First-principles data

Crystal & Symmetry & Functional & Remark & Enthalpy of mixing ΔH$_{mix}$ from the Ama2 end members MgAl$_2$Te$_4$ and MgIn$_2$Te$_4$ [meV per atom] \\
\hline
orthorhombic MgAlInTe$_4$ & Ama2 & AM05 & doubtful: it includes the strain energy of another functional's geometry & 4.811 \\
monoclinic Mg$_2$AlIn$_3$Te$_8$ & C2 & sX-LDA & doubtful: it includes the strain energy of another functional's geometry & -0.858 \\